First-principles data

Compound, Symmetry, System, Method, Remark, Result
orthorhombic FeNb2Ta3, Cmmm, "neutral vacant Ta site (next to 4 Fe, 4 Nb and 6 Ta), 24-atom simulation cell", PBEsol+DMFT, -, maximum PM-phase persistent d-shell moment 0.642 μ_B; largest equal-time local magnetic moment of any d shell 1.953 μ_B
tetragonal spinel V2ZnO4, -, "Cu dopant on a Zn site, 1 in every 4 substituted", PBEsol+DMFT, not the ground state, maximum PM-phase persistent d-shell moment 1.797 μ_B; largest equal-time local magnetic moment of any d shell 2.078 μ_B
tetragonal Co9YSi2, I41/amd, "Pt dopant on a Co site (12-fold site), 1 in every 18 substituted", PBEsol+DMFT, -, maximum PM-phase persistent d-shell moment 0.408 μ_B; largest equal-time local magnetic moment of any d shell 1.482 μ_B
Mn3Si2, R-3m, -, PBEsol+DMFT, -, maximum PM-phase persistent d-shell moment 1.745 μ_B; largest equal-time local magnetic moment of any d shell 2.541 μ_B
tetragonal FeGe2, I4/mcm, -, PBEsol+DMFT, -, maximum PM-phase persistent d-shell moment 0.925 μ_B; largest equal-time local magnetic moment of any d shell 1.892 μ_B
SrRuSi3, I4mm, -, PBEsol+DMFT, -, maximum PM-phase persistent d-shell moment 0.068 μ_B; largest equal-time local magnetic moment of any d shell 1.388 μ_B; mass enhancement factor 1.057
trigonal Al3Cu4PtCo2, P3m1, "neutral vacant Co site (11-fold site), 30-atom simulation cell", PBEsol+DMFT, -, maximum PM-phase persistent d-shell moment 0.866 μ_B; largest equal-time local magnetic moment of any d shell 1.595 μ_B
Mn2GeO4, -, "(010) thin film, ~14 Å thick", PBEsol+DMFT, not the ground state, maximum PM-phase persistent d-shell moment 4.837 μ_B; largest equal-time local magnetic moment of any d shell 4.853 μ_B
monoclinic SnIrFe6, C2/m, -, PBEsol+DMFT, -, maximum PM-phase persistent d-shell moment 2.356 μ_B; largest equal-time local magnetic moment of any d shell 2.644 μ_B
Sc2MnTeO8, Cmmm, "neutral Mn-on-Sc antisite, 24-atom cell", PBEsol+DMFT, -, maximum PM-phase persistent d-shell moment 3.842 μ_B; largest equal-time local magnetic moment of any d shell 3.943 μ_B
cubic Co4FeTi, F-43m, "Ni dopant on a Co site, 1 in every 16 substituted", PBEsol+DMFT, -, maximum PM-phase persistent d-shell moment 2.530 μ_B; largest equal-time local magnetic moment of any d shell 2.756 μ_B
LiFePb2O6, -, "(010) film, about 8 Å thick (on the ordered crystal's own axes), with Sn for the outermost Pb", PBEsol+DMFT, -, maximum PM-phase persistent d-shell moment 4.709 μ_B; largest equal-time local magnetic moment of any d shell 4.737 μ_B